[PBEsol] cubic perovskite O3SrTi: calculated band gap = 1.8 eV; vs experiment: band gap = 3.2 eV (bulk)
[HSEsol] tetragonal N8SiTi5 (I-4): calculated band gap = 2.1 eV